Formula; Space group; experimental value; Theory; Calculated E_gap [eV]
antifluorite Mg2Sn; Fm-3m; band gap = 0.21 eV (antifluorite, 298 K); HSE06, corrected for spin-orbit coupling; 0.00